Calculated properties

compound & space group & method & birefringence value (Δn) at λ = 589 nm & optical constant n at 589 nm & calculated absorption onset offset E_onset − E_g [eV] \\
\hline
Ga2Te3 & Cc & an independent-particle absorption spectrum (r²SCAN, shifted to HSE06's gap) & 0.365 & 3.85 & 0.37 \\